Calculated properties

HSE06 hybrid DFT predicts that Va<sub>Si</sub>-Va<sub>Si</sub> in Si (charge +1, spin 1/2, about C2h symmetry, nucleus: Si with 3 Si at 2.36 to 2.44 Å, 3.7 Å from the atom with the most spin, mean of 4 alike) (remark: the ground state is unsure; not the lowest state that a search found; the isotropic part lacks core polarization) has an isotropic ²⁹Si hyperfine coupling a of -25.7 MHz and an axial ²⁹Si hyperfine coupling b (A∥ = a + 2b) of 1.29 MHz.
DD-PBE0 on HSE06 geometries gives O on C's site next to a vacancy of C in 4H-SiC (P63mc) (4H polytype, charge +1, spin 1/2, on the hexagonal site of C and the quasi-cubic site of C, about Cs symmetry, nucleus: Si with 3 C at 1.87 to 1.91 Å and 1 Si at 2.62 Å, with the most spin, mean of 2 alike) (remark: the isotropic part lacks core polarization) an isotropic ²⁹Si hyperfine coupling a of -210 MHz and an axial ²⁹Si hyperfine coupling b (A∥ = a + 2b) of -29.0 MHz.